Calculated properties

compound	space group	case	experiment	method	remark	result
ordered W₀.₆Mo₀.₄	Fmmm	(001) plane strained biaxially by -2%	-	PBEsol	-	average DOS within approximately ±0.2 eV of the Fermi level 0.512 states/eV per atom; strain energy per atom 22.58 meV/atom; direction-averaged in-plane stress σip (positive for tension) -11.83 GPa
Ti₂InN	P6₃/mmc	under uniaxial strain of -2.25% in the [112̄0] direction	-	rSCAN	-	average DOS within approximately ±0.2 eV of the Fermi level 0.486 states/eV per atom
WReS₄	-	two-dimensional structure	-	r²SCAN	-	average DOS within approximately ±0.2 eV of the Fermi level 0.469 states/eV per atom
HfPtSi₄	Amm2	at 4 GPa	-	r2SCAN+rVV10	-	average DOS within approximately ±0.2 eV of the Fermi level 0.405 states/eV per atom
Ge2C3	R3m	-2% biaxial strain in the (0001) plane	-	r²SCAN	-	average DOS within approximately ±0.2 eV of the Fermi level 0.144 states/eV per atom
Ta2W3	Fmmm	+2.4% biaxial strain in the (010) plane	-	PBEsol	-	average DOS within approximately ±0.2 eV of the Fermi level 0.572 states/eV per atom; strain energy per atom 20.48 meV/atom; direction-averaged in-plane stress σip (positive for tension) 8.362 GPa
Ru	Fm-3m	-	Ru (P63/mmc): shear modulus = 172.6 GPa, Young's modulus = 414 GPa (annealed)	PBEsol	-	average DOS within approximately ±0.2 eV of the Fermi level 1.052 states/eV per atom; mean Fermi velocity ⟨vF⟩ 6.903 10⁵ m/s; Voigt–Reuss–Hill shear modulus 199.6 GPa; aggregate Young's modulus Y (VRH) 501.5 GPa; C11 514.4 GPa; C12 257.3 GPa
ReNiBi	F4̄3m	-	-	PBEsol	-	average DOS within approximately ±0.2 eV of the Fermi level 1.302 states/eV per atom; mean Fermi velocity ⟨vF⟩ 2.368 10⁵ m/s; spin polarization ratio near the Fermi energy -48.01 %
TiSTe	-	two-dimensional structure	-	PBE	-	average DOS within approximately ±0.2 eV of the Fermi level 0.431 states/eV per atom
Fe3Co2Ni	Cmmm	+1% biaxial strain in the (001) plane	-	PBE	-	average DOS within approximately ±0.2 eV of the Fermi level 1.056 states/eV per atom; spin polarization ratio near the Fermi energy -72.79 %; largest on-site spin moment 2.751 μB; strain energy per atom 0.546 meV/atom; direction-averaged in-plane stress σip (positive for tension) 0.394 GPa
SrAg₂Si₂	I4/mmm	at 3 GPa	-	PBEsol	-	average DOS within approximately ±0.2 eV of the Fermi level 0.286 states/eV per atom
BaTaO₃	Pm3̄m	-	-	PBE	-	average DOS within approximately ±0.2 eV of the Fermi level 0.246 states/eV per atom
Bi₂RuFeO₆	Cm	-	-	PBE	-	average DOS within approximately ±0.2 eV of the Fermi level 0.535 states/eV per atom; spin polarization ratio near the Fermi energy -71.76 %; largest on-site spin moment 3.743 μB
Mo	Im3̄m	under biaxial strain of +1.5% in the (001) plane, other dimensions fixed	-	RPBE	-	average DOS within approximately ±0.2 eV of the Fermi level 0.638 states/eV per atom; mean Fermi velocity ⟨vF⟩ 7.626 10⁵ m/s
Hg6PAs	P-6m2	at 2 GPa	-	PBE+D3(BJ)	-	average DOS within approximately ±0.2 eV of the Fermi level 0.457 states/eV per atom
CoN2	P-3m1	-	-	r²SCAN	-	average DOS within approximately ±0.2 eV of the Fermi level 0.829 states/eV per atom; mean Fermi velocity ⟨vF⟩ 3.348 10⁵ m/s
β-tin Ge	-	-	-	SCAN	-	average DOS within approximately ±0.2 eV of the Fermi level 0.399 states/eV per atom; mean Fermi velocity ⟨vF⟩ 13.66 10⁵ m/s
Ba₂Ge₂Se₃Te₃	Cm	-	-	SCAN	-	average DOS within approximately ±0.2 eV of the Fermi level 0.303 states/eV per atom
SiC	Cm	-	-	PBEsol	-	average DOS within approximately ±0.2 eV of the Fermi level 0.174 states/eV per atom
InGaSb2	Pmmn	-	-	RPBE	-	average DOS within approximately ±0.2 eV of the Fermi level 0.391 states/eV per atom
A15 Nb₃Sn	-	-	-	r²SCAN	-	average DOS within approximately ±0.2 eV of the Fermi level 1.386 states/eV per atom
PbCdTe₂	R3̄m	-	-	LDA	-	average DOS within approximately ±0.2 eV of the Fermi level 0.152 states/eV per atom; mean Fermi velocity ⟨vF⟩ 5.182 10⁵ m/s
ordered Zr₀.₅Ti₀.₅Si	P2₁/m	(100) plane strained biaxially by -3%	-	PBEsol	-	average DOS within approximately ±0.2 eV of the Fermi level 0.307 states/eV per atom; strain energy per atom 32.75 meV/atom; direction-averaged in-plane stress σip (positive for tension) -11.04 GPa
In₄NAsSb₂	R3m	-	-	LDA	-	average DOS within approximately ±0.2 eV of the Fermi level 0.216 states/eV per atom
PbGeH₈	Amm2	-	-	PBEsol	-	average DOS within approximately ±0.2 eV of the Fermi level 0.151 states/eV per atom
Ga₂AlBi₃	I4̄m2	-	-	PBEsol	doubtful	average DOS within approximately ±0.2 eV of the Fermi level 0.074 states/eV per atom
rock-salt SnAs	Fm-3m	+3.6% shear strain between [110] and [001]	-	PBE	-	average DOS within approximately ±0.2 eV of the Fermi level 0.349 states/eV per atom; mean Fermi velocity ⟨vF⟩ 13.79 10⁵ m/s
Re₃Co₅	Pmm2	under biaxial strain of +2.4% in the (010) plane, other dimensions fixed	-	PBEsol	-	average DOS within approximately ±0.2 eV of the Fermi level 1.044 states/eV per atom; spin polarization ratio near the Fermi energy -24.06 %; largest on-site spin moment 1.403 μB; direction-averaged in-plane stress σip (positive for tension) 14.86 GPa
Mn₃Fe₃Sn₂	P6̄m2	(0001) plane strained biaxially by +3%	-	AM05	doubtful: the cell may not be fully relaxed	average DOS within approximately ±0.2 eV of the Fermi level 1.010 states/eV per atom; spin polarization ratio near the Fermi energy -27.11 %; largest on-site spin moment 2.675 μB
YSmCuO₄	I4mm	-	-	PBE	-	average DOS within approximately ±0.2 eV of the Fermi level 0.761 states/eV per atom; spin polarization ratio near the Fermi energy 87.66 %; largest on-site spin moment 4.925 μB
Cu2MnGaSe4	I-4	+1.6% biaxial strain in the (001) plane	-	PW91	-	average DOS within approximately ±0.2 eV of the Fermi level 0.354 states/eV per atom; spin polarization ratio near the Fermi energy 99.13 %; largest on-site spin moment 3.852 μB
TiN	Fm3̄m	in the unit cell of HfN	unstrained TiN (NaCl type, Fm-3m): Young's modulus = 390 GPa; unstrained TiN (cubic, Fm-3m): shear modulus = 192 GPa	PBE	-	average DOS within approximately ±0.2 eV of the Fermi level 0.572 states/eV per atom; mean Fermi velocity ⟨vF⟩ 5.575 10⁵ m/s; Voigt–Reuss–Hill shear modulus 95.16 GPa; aggregate Young's modulus Y (VRH) 219.9 GPa; C11 188.2 GPa; C12 65.55 GPa